SiO2 on Si(001) (model 2), Si atom (bonded to 3 O at 1.62 to 1.64 Å and 1 Si at 2.53 Å; 1.2 Å from the defect's centre; 3.2 Å into the amorphous SiO2 from the interface) at an O vacancy (charge 0; 2.5 Å into the amorphous SiO2 from the interface) in a stack
functional: r2SCAN ΔSCF on HSE06 geometries
remark: atoms' shifts narrowly missed their lab check; one small model of the interface; the frozen core made Si's shifts 12% too large in test molecules; includes this model's interface dipole
Si 2p BE shift (zero at the mean line inside defect-free Si): 3.38 eV